Calculated properties

| crystal | system | method | remark | result |
|---|---|---|---|---|
| V_N near the interfaces of Si3N4 on polar-terminated Al0.25Ga0.75N | 5.0 Å into the amorphous Si3N4 from interface 1, the metal face, (0001), of Al0.25Ga0.75N against Si3N4, total charge +1, reaction: among the atoms of the N vacancy + H2, a step that breaks Si-N, Si-N and H-H and forms H-Si, N-Si, Si-H, Si-H and Si-N | r²SCAN | one path at one site in one model; a more direct path may be much lower; the top is that of the reactants' approach, before the bond breaks; only H's modes are counted, with one too many at the saddle; not checked against measurements | ZPE correction to the forward barrier (H) -0.011 eV; zero-point vibrational energy (ZPVE) correction to the forward barrier height, deuterium case -0.007 eV; ΔZPE of the reverse barrier with hydrogen -0.103 eV; ΔZPE of the reverse barrier with deuterium -0.073 eV; ZPE correction to ΔE_rxn with ordinary hydrogen (protium) 0.093 eV; zero-point energy contribution to ΔE of reaction, with deuterium 0.066 eV |
| reaction Ru(C2H5)Cp(CO)2* → Ru(C2H5)(CO)2* + (Cp)* on Ru(0001) precovered with 7.5 NH per nm² | 1.59 nm² cell | rev-vdW-DF2 | the layer has a lower arrangement that the search missed | ZPE(TS) − ZPE(reactant state) -0.17 eV |
| •C≡Si_3 centre near the polar-face 4H-SiC/SiO2 interface | 0.8 Å into the 4H-SiC from interface 2, the C face, (000-1), of 4H-SiC against SiO2, total charge 0, reaction: C-H + NH3 → C-NH2 + H2 | r²SCAN | one path at one site in one model; only H's modes are counted, with one too many at the saddle; not checked against measurements | ZPE correction to the forward barrier (H) -0.102 eV; zero-point vibrational energy (ZPVE) correction to the forward barrier height, deuterium case -0.072 eV; ΔZPE of the reverse barrier with hydrogen 0.171 eV; ΔZPE of the reverse barrier with deuterium 0.121 eV; ZPE correction to ΔE_rxn with ordinary hydrogen (protium) -0.272 eV; zero-point energy contribution to ΔE of reaction, with deuterium -0.192 eV |
| near-interface trivalent silicon (two Si back bonds, one O back bond), HfO2 on Si(001) | 0.6 Å into the Si from interface 2, the lower (001) face of Si against HfO2, total charge -1, reaction: Si-H + H in a bond of the channel → bare Si + H2 | r²SCAN | one path at one site in one model; the bonds that change differ from those named; an end point may not be fully relaxed; more than one step, with one saddle converged; the path dips below its end; the reactants have a lower arrangement; only H's modes are counted, with one too many at the saddle; the same calculation in HSE06 missed its lab check | ZPE correction to the forward barrier (H) -0.051 eV; zero-point vibrational energy (ZPVE) correction to the forward barrier height, deuterium case -0.036 eV; ΔZPE of the reverse barrier with hydrogen -0.065 eV; ΔZPE of the reverse barrier with deuterium -0.046 eV; ZPE correction to ΔE_rxn with ordinary hydrogen (protium) 0.014 eV; zero-point energy contribution to ΔE of reaction, with deuterium 0.010 eV |
| a Ga dangling bond (backed by three As) near the interface of Al2O3 on In0.5Ga0.5As(110) | 1.2 Å into the In0.5Ga0.5As from interface 1, the upper (110) face of In0.5Ga0.5As against Al2O3, total charge 0, reaction: Ga-H → bare Ga + H on a nearby anion | r²SCAN | one path at one site in one model; only H's modes are counted; not checked against measurements | ZPE correction to the forward barrier (H) -0.056 eV; zero-point vibrational energy (ZPVE) correction to the forward barrier height, deuterium case -0.040 eV; ΔZPE of the reverse barrier with hydrogen -0.181 eV; ΔZPE of the reverse barrier with deuterium -0.128 eV; ZPE correction to ΔE_rxn with ordinary hydrogen (protium) 0.125 eV; zero-point energy contribution to ΔE of reaction, with deuterium 0.088 eV |
| surface reaction Rh(CH2CHCH2)3(ads) + O(ads) → Rh(CH2CHCH2)2(CH2CHCH)(ads) + OH(ads) on Rh(111) | - | rev-vdW-DF2 | a lower path, on which other bonds change too, may exist; the barrier may be far too high, as the path may not begin at the reactant's lowest pose | ZPE(TS) − ZPE(reactant state) -0.04 eV |
| a Ge dangling bond (backed by three Ge) near the interface of Al2O3 on Ge(001) | 0.7 Å into the Ge from interface 1, the upper (001) face of Ge against Al2O3, total charge 0, reaction: Ge-H → bare Ge + H on a nearby anion | r²SCAN | one path at one site in one model; only H's modes are counted, with one too many at the saddle; not checked against measurements | ZPE correction to the forward barrier (H) -0.031 eV; zero-point vibrational energy (ZPVE) correction to the forward barrier height, deuterium case -0.022 eV; ΔZPE of the reverse barrier with hydrogen -0.149 eV; ΔZPE of the reverse barrier with deuterium -0.106 eV; ZPE correction to ΔE_rxn with ordinary hydrogen (protium) 0.118 eV; zero-point energy contribution to ΔE of reaction, with deuterium 0.084 eV |
| O vacancy near the interface of a-SiO2 on ML MoS2 | 2.5 Å into the amorphous SiO2 from interface 1, total charge 0, reaction: Si-Si + NH3 → Si-NH2 + H-Si | r2SCAN+rVV10 | one path at one site in one model; only H's modes are counted, with one too many at the saddle; not checked against measurements | ZPE correction to the forward barrier (H) -0.002 eV; zero-point vibrational energy (ZPVE) correction to the forward barrier height, deuterium case -0.001 eV; ΔZPE of the reverse barrier with hydrogen 0.099 eV; ΔZPE of the reverse barrier with deuterium 0.070 eV; ZPE correction to ΔE_rxn with ordinary hydrogen (protium) -0.101 eV; zero-point energy contribution to ΔE of reaction, with deuterium -0.072 eV |
| O vacancy near the interface of SiO2 on relaxed Si0.25Ge0.75(001) | 0.1 Å into the Si0.25Ge0.75 from interface 1, total charge +1, reaction: Si-H-Si → Si-Si + H on a nearby anion | r²SCAN | one path at one site in one model; the products have a lower arrangement; only H's modes are counted; not checked against measurements | ZPE correction to the forward barrier (H) -0.066 eV; zero-point vibrational energy (ZPVE) correction to the forward barrier height, deuterium case -0.047 eV; ΔZPE of the reverse barrier with hydrogen -0.150 eV; ΔZPE of the reverse barrier with deuterium -0.106 eV; ZPE correction to ΔE_rxn with ordinary hydrogen (protium) 0.084 eV; zero-point energy contribution to ΔE of reaction, with deuterium 0.059 eV |
| O vacancy near the interface of a-HfO2 on ML MoS2 | 3.1 Å into the amorphous HfO2 from interface 1, total charge 0, reaction: the O vacancy + H2 → 2 H on its cations | r2SCAN+rVV10 | one path at one site in one model; the start was held apart, and is no minimum; the H2 is bound to the site; a doubtful saddle; no saddle lies above both ends; only H's modes are counted; not checked against measurements | ZPE correction to the forward barrier (H) 0.000 eV; zero-point vibrational energy (ZPVE) correction to the forward barrier height, deuterium case 0.000 eV; ΔZPE of the reverse barrier with hydrogen -0.024 eV; ΔZPE of the reverse barrier with deuterium -0.017 eV; ZPE correction to ΔE_rxn with ordinary hydrogen (protium) 0.024 eV; zero-point energy contribution to ΔE of reaction, with deuterium 0.017 eV |
| oxygen vacancy (V_O) in the vicinity of the GeO2/Ge(001) interface | 2.1 Å into the amorphous GeO2 from interface 1, total charge 0, reaction: Ge-Ge + HF → Ge-F + H-Ge | r²SCAN | one path at one site in one model; the reactants have a lower arrangement; only H's modes are counted; not checked against measurements | ZPE correction to the forward barrier (H) -0.154 eV; zero-point vibrational energy (ZPVE) correction to the forward barrier height, deuterium case -0.109 eV; ΔZPE of the reverse barrier with hydrogen -0.106 eV; ΔZPE of the reverse barrier with deuterium -0.075 eV; ZPE correction to ΔE_rxn with ordinary hydrogen (protium) -0.047 eV; zero-point energy contribution to ΔE of reaction, with deuterium -0.034 eV |
| •Si≡Si_2O defect in the near-interface region of HfO2/SiO2 on (001)-oriented Si (structural model 2) | 0.5 Å into the Si from interface 1, the upper (001) face of Si against SiO2, total charge 0, reaction: Si• + H2O → Si-OH + H | r²SCAN | one path at one site in one model; the released atom ends up bonded, not free; only H's modes are counted; not checked against measurements | ZPE correction to the forward barrier (H) -0.212 eV; zero-point vibrational energy (ZPVE) correction to the forward barrier height, deuterium case -0.150 eV; ΔZPE of the reverse barrier with hydrogen -0.101 eV; ΔZPE of the reverse barrier with deuterium -0.072 eV; ZPE correction to ΔE_rxn with ordinary hydrogen (protium) -0.110 eV; zero-point energy contribution to ΔE of reaction, with deuterium -0.078 eV |